According to r2SCAN+D3(BJ), monoclinic Sr₂Ta₂O₇ (strontium pyrotantalate) [C2/m, #12] (remark: doubtful) has an electron effective mass m* of 2.15 mₑ.
According to r2SCAN meta-GGA, orthorhombic cadmium mercury zinc selenide CdHgZn₂Se₄ [Pmm2, #25] has a lattice constant a of 4.155 Å, a unit cell dimension b of 8.303 Å and a unit-cell parameter c of 5.978 Å.
According to HSE06 hybrid DFT, a neutral Al-on-Zn antisite in Ca5Zn2Al [Fmmm] (32-atom cell) has a N(E) within ~0.4 eV of EF of 0.617 states/eV per atom.
According to r2SCAN meta-GGA, Gaᵢ⁰ in triclinic Y₈GaAl₂ intermetallic [P1̄, #2] (33-atom simulation cell) has a N(E) within ~0.4 eV of EF of 0.900 states/eV per atom.
At the r2SCAN meta-GGA level, Ru_Ag (site 2 of 2) in monoclinic Ag₂ZnSiO₄ [Pc, #7] (12.5% Ru substitution) shows a total magnetization of the cell of 3.074 μB.
According to r2SCAN meta-GGA, V_Mo⁰ (site 2 of 2) in triclinic MoNCl₃ (molybdenum nitride trichloride) [P1̄, #2] (relative to the pure elements, supercell of 40 atoms) (remark: doubtful: it includes the strain energy of another functional's geometry) has a formation enthalpy of 7.6 eV.
According to GGA-PBEsol, the (010) surface of monoclinic scandium bismuth selenide ScBi₃Se₆ [P2₁/m, #11] (6.0 Å thin film) has a mean distance to the closest neighbouring atom of 2.631 Å, a separation of the film's two opposite outermost atomic planes of 6.403 Å and a shortest interatomic distance of 2.429 Å.
According to GGA-PBEsol, trigonal silver manganese titanium selenide Ag₂Mn₂TiSe₆ [P3̄1m, #162] has a magnetization M of 0.7 Bohr magnetons per atom.
According to r2SCAN+rVV10, Ni_Co in PtCoO₂ delafossite (25% Ni substitution) (remark: doubtful) has a N(E) within ~0.4 eV of EF of 0.266 states/eV per atom.
According to DFT-LDA, Fe3Al2 [Fdd2] has a magnetization M of 1.3 Bohr magnetons per atom.
According to HSE06 hybrid DFT, La_Zn⁰ in tetragonal LaZnGa₃ intermetallic [I4mm, #107] (relative to the pure elements, supercell of 25 atoms) (remark: doubtful: it includes the strain energy of another functional's geometry) has a formation enthalpy of 2.8 eV.
At the HISS level, Bi2Te3-type indium(III) telluride shows a N(E) within ~0.4 eV of EF of 0.203 states/eV per atom.
At the DFT-LDA level, V_Se⁰ (next to 2 Hg and 2 Zn) in triclinic HgZnSeTe [P1, #1] (relative to the pure elements, supercell of 32 atoms) (remark: doubtful: it includes the strain energy of another functional's geometry) shows a formation enthalpy of 2.5 eV.
According to TM, a (10-10) film of Ca₆PdBi₂ intermetallic (thickness ≈ 7 Å, indices referred to the ordered cell, Y substituted for the outermost Ca) has a work function φ of 3.2 eV.
According to SevenNet-l3i5 (machine-learned potential), tetragonal Sr₂TiO₃F₂ [P4/nmm, #129] has a Hill shear modulus of 35.06 GPa, an aggregate Young's modulus Y (VRH) of 93.05 GPa, an elastic constant C11 of 154.2 GPa, an elastic constant C12 of 62.96 GPa, an elastic constant C13 of 69.20 GPa and an elastic constant C33 of 106.4 GPa.
At the vdW-DF-C09 level, cubic zinc copper oxide ZnCu₃O₄ [Pm3̄m, #221] shows a mean atomic volume of 9 Å³ per atom.
At the r2SCAN meta-GGA level, Nᵢ⁰ in tetragonal MgTa₂Pd₉ intermetallic [P4/mmm, #123] (relative to the pure elements, supercell of 24 atoms) shows a formation enthalpy of 1.0 eV.
According to GGA-PBEsol, Zn_Ni in rhombohedral Ni₂AuSn₄ intermetallic [R3̄m, #166] (1-in-8 replacement) (remark: doubtful) has a substitution energy E_sub of 1.0 eV.
According to DFT-LDA, As substituting for Zn in zinc-blende ZnS [F-43m] (1 in 27) (remark: doubtful: the moment doesn't fit the electron count, so bands are partly filled on this k-mesh) has a calculated widest gap in the density of states around EF of 1.518 eV and a calculated E_gap (HOMO-LUMO) of 0.000 eV. When undoped ZnS (β, F-43m) is measured, the band gap is 3.6 eV (0 K).
At the HSE06 hybrid DFT level, W_Mo in monoclinic mercury molybdenum oxide Hg₂Mo₂O₇ [P2/c, #13] (1-in-8 replacement) (remark: doubtful: it includes the strain energy of another functional's geometry) shows a substitution energy E_sub of -0.6 eV.
At the r2SCAN+D3(BJ) level, monoclinic HfZrS₃Te [Pm, #6] (remark: doubtful: the gap is so narrow that the bands may be crossed or inverted) shows a calculated direct band gap of 0.307 eV.
At the HSEsol level, rhombohedral strontium cobalt oxide SrCo₄O₈ [R3̄m, #166] shows a maximum local spin moment of 0.576 μB.
According to SevenNet-0 (machine-learned potential), V_O⁰ (site 3 of 4) in triclinic CuZn₂P₂O₈ [P1̄, #2] (relative to the pure elements, supercell of 26 atoms) has a formation enthalpy of 3.8 eV.
According to r2SCAN meta-GGA, the (11-20) surface of IrB [P-6m2] (10.6 Å film) has a N(E) within ~0.2 eV of EF of 0.433 states/eV per atom.